La2MgAl3 (R-3m, #166)
functional: r²SCAN
La 5d partial density of states at the Fermi level per eV per La atom: 0.77
La 4f partial density of states at the Fermi level per eV per La atom: 0.084
Al 3p partial density of states at the Fermi level per eV per Al atom: 0.33

Ag2HgSnTeSe3 (Cm, #8)
functional: r2SCAN+rVV10
Ag 4d partial density of states at the Fermi level per eV per Ag atom: 0.004
Hg 5d partial density of states at the Fermi level per eV per Hg atom: 0.001
Sn 5s partial density of states at the Fermi level per eV per Sn atom: 0.00
Sn 5p partial density of states at the Fermi level per eV per Sn atom: 0.00
Te 5s partial density of states at the Fermi level per eV per Te atom: 0.00
Te 5p partial density of states at the Fermi level per eV per Te atom: 0.014